DFT results

CaCu5-type ThNi5; r2SCAN; magnetic moment per atom: 0.23 μB/atom
cubic BaAcTl2 (space group Fm-3m); r²SCAN+rVV10; E_form: -0.49 eV per atom
tetragonal KNa2PO4 (space group I-42m); r2SCAN; depth of the hole polaron level: 2.39 eV; self-trapped hole (STH) binding energy: 0.96 eV
TlBiF6 (space group R-3); r²SCAN+rVV10; ρ: 6.96 g/cc; E_compound − E_competing phases: 253 meV atom⁻¹; cohesive energy: 3.40 eV per atom